DFT results

formula  space group  method  remark  energy of mixing from Sc2Rh4ZnIn and Sc2Rh4ZnGe in the R-3m structure [meV/atom]
Sc4Rh8Zn2InGe  C2/m  HISS  doubtful: it includes the strain energy of another functional's geometry  -5.125